Crystal  Symmetry  System  Functional  Remark  Result
WC  P-6m2, hexagonal  Si impurity, rich conditions defined by equilibrium with the elemental solids or by vacancy formation energies falling to zero, other intermetallic or compound phases disregarded  r2SCAN  this method missed its lab check  activation energy for W-vacancy-mediated diffusion at equilibrium under W-rich conditions, referenced to the most stable site 10.28 eV; equilibrium activation energy for diffusion by the C vacancy mechanism, relative to its most stable site (W-rich limit) 5.65 eV; equilibrium activation energy for diffusion by the W vacancy mechanism, relative to its most stable site (C-rich limit) 8.89 eV; activation energy for C-vacancy-mediated diffusion at equilibrium under C-rich conditions, referenced to the most stable site 6.11 eV
W2C  P-31m, trigonal  Ru impurity, rich conditions defined by equilibrium with the elemental solids or by vacancy formation energies falling to zero, other intermetallic or compound phases disregarded  RPBE on r²SCAN geometries  the same calculation in r2SCAN missed its lab check  activation energy for W-vacancy-mediated diffusion at equilibrium under W-rich conditions, referenced to the most stable site 3.94 eV; equilibrium activation energy for diffusion by the W vacancy mechanism, relative to its most stable site (C-rich limit) 3.89 eV